| compound | system | method | remark | result |
|---|---|---|---|---|
| aqueous-phase reaction between CH₃C(O)OOH and SiF₃(AsH₂) forming CH₃COOH and SiF₃(OAsH₂) | 1 molar in pure water, molecules treated as undissociated, explicit solvent omitted | ωB97M-V/SMD//B3LYP-D4 | checked against only a few measurements | ΔG_rxn at 25 °C -393.7 kJ/mol; electronic reaction energy -400.9 kJ/mol |
| bixbyite yttrium sesquioxide | Si substituting for Y (Si(Y)), charge 0, spin 1/2, on the Y site with 6 O at a mean 2.28 Å, about C1 symmetry, nucleus: Si with 4 O at 1.66 to 1.69 Å, part of the defect, 3.77 Å from the atom with the most spin | HSE06 hybrid DFT | this charge is never the stable one; the isotropic part lacks core polarization | ²⁹Si Fermi contact term -23.8 MHz; ²⁹Si anisotropic HFCC A_aniso (A∥ = A_iso + 2A_aniso) -0.77 MHz |